First-principles data

When the Σ3 (110) twist grain boundary in bcc Mo (pulled along its normal at 0 K with the lateral lattice held, 39-site bicrystal 2.7 Å across at its narrowest with boundaries 15 Å apart) is calculated with r²SCAN (remark: not checked against measurements), the change of theoretical tensile strength versus perfect crystal, same pulling direction, smallest cell is -10.5 %. We ran HSE06 on Ga on Al's site next to a vacancy of O in theta-Al2O3 (C2/m) (charge -1, spin 1/2, on the Al site with 4 O at a mean 1.77 Å and the O site with 3 Al at a mean 1.79 Å, about C1 symmetry, nucleus: Al with 3 O at 1.81 to 1.88 Å and 1 Ga at 2.42 Å, 2.99 Å from the atom with the most spin) and found that its ²⁷Al quadrupolar coupling constant is -8.36 MHz, its nuclear quadrupole coupling asymmetry η is 0.42, its net unpaired spin inside the atomic Voronoi polyhedron is 0.200 electrons, its spin-up minus spin-down s occupation in the atom's PAW sphere is 0.001 electrons, its site-projected net spin of p character (PAW sphere) is 0.042 electrons and its d-orbital spin population in the atom's PAW sphere is 0.022 electrons. We ran r²SCAN on diffusion of N along the fcc Rh Σ5 (310)[001] symmetric tilt GB (remark: this method missed its lab check) and found that its energy of N in the substitutional position above its ground-state configuration there is 1.49 eV. When a Cu–Na defect pair (Cu(Zn)–Na(Zn)) in wurtzite ZnO (charge -1, Cs symmetry) is calculated with r²SCAN, the mean Na–O distance (defect Na to 4 O neighbours) is 2.192 angstrom and the net spin magnetic moment is 1 Bohr magnetons. We ran rev-vdW-DF2 on Ti(N(CH₃)₂)4 adsorbed on Si/Ti-terminated Ti₅Si₃(0001) and found that its ΔZPE_ads is 0.15 eV, its ΔWF on adsorption, 1.44 nm² per adsorbate is -0.95 eV and its highest harmonic vibrational frequency of the adsorbate is 3081 cm⁻¹. When diffusion of rhenium in bulk ruthenium is calculated with RPBE (remark: the same calculation in r2SCAN missed its lab check), the energy of Re in the substitutional position above its ground-state configuration there is 0.00 eV and the energy of the Re_Ru–V_Ru pair relative to the most stable Re state there is 2.67 eV. We ran harmonic transition-state theory on r2SCAN+rVV10//rev-vdW-DF2 on the reaction Al(CH3CH(CH2)CH3)(acac)* → Al(acac)* + CH3CH(CH2)CH3* on Al-terminated Ni2Al3(10-11) (acac: acetylacetonate) (remark: the same calculation in rev-vdW-DF2 missed its lab check on barriers) and found that its log₁₀ of the forward rate constant kf (s⁻¹) at 200 °C is 0.3, its log₁₀ of the forward rate constant kf (s⁻¹) at 300 °C is 2.5, its log₁₀ of the forward rate constant kf (s⁻¹) at 400 °C is 4.1 and its log10 of the reverse reaction rate per site in s⁻¹ at unit coverages and 300 °C is 6.0. When H_i in a-In-Si-O (In:Si = 5:1) is calculated with HISS (remark: a learned potential made the glass; not checked against measurements; only 6 of 18 sites gave a value; in r2SCAN it would probably ionise first at some sites; a larger cell would probably lower r2SCAN's barrier at some sites), the σ of the lowest single-hop energy barrier over sites, metal-bound H → hydroxyl, charge -1 is 0.48 eV.